Calculated properties

Formula  Symmetry  Theory  Shear modulus [GPa]  Young's modulus [GPa]  expt.
KHf2Sb2O  P4/mbm  r²SCAN  13  35  -
Zn4SeS3  P3m1  r2SCAN+rVV10  33  87  -
Pd6B (palladium boride)  Fddd  r²SCAN  44  121  -
CsRbSn2I6 (cesium rubidium tin iodide)  P21/m  r2SCAN+rVV10  7  19  -
Cu3Ge (copper germanide)  Pm-3m  r²SCAN  50  134  -
K3V5O14 (potassium vanadium oxide)  P31m  r²SCAN  21  54  -
Ti2ZnO (titanium zinc oxide)  Cmcm  r²SCAN  86  218  -
ZnTiSiO5  Cc  r²SCAN  97  254  -
Ca4Ga2As2S3  R-3m  r²SCAN  44  106  -
Ba2Ir3O8 (barium iridium oxide)  C2/m  r²SCAN  34  94  -
Sr3AlN3  P63/m  r2SCAN+rVV10  40  100  -
Na-Sr-Ag compound NaSrAg  Cmcm  r²SCAN  9  23  -
La3AuN (lanthanum gold nitride)  Pnma  r²SCAN  27  73  -
PbSn3(PO4)4  P21  GGA-PBEsol  38  92  -
Ba5Pa4O15 (barium protactinium oxide)  P-3c1  r²SCAN  48  123  -
GdPaO4 (gadolinium protactinium oxide)  P4/mmm  r²SCAN  87  229  -
SrLaPt6P2 (strontium lanthanum platinum phosphide)  P4mm  r²SCAN  55  149  -
Al2SnS4 (aluminum tin sulfide)  I4  r2SCAN+rVV10  25  59  -
MgF2 (magnesium fluoride)  Pnma  r2SCAN+rVV10  33  80  MgF2 (P42/mnm): shear modulus = 54.7 GPa, Young's modulus = 110 GPa
La4ThO5Te3  P4/nmm  r²SCAN  33  83  -
Ca2AlNbO6 (calcium aluminum niobium oxide)  P21/c  r²SCAN  111  277  -
Ag2PdCl4  P4/ncc  r²SCAN  7  18  -
SrCa(CO3)2  Pmc21  r²SCAN  31  81  -
Cu2MgSn3S8  R-3m  r2SCAN+rVV10  38  98  -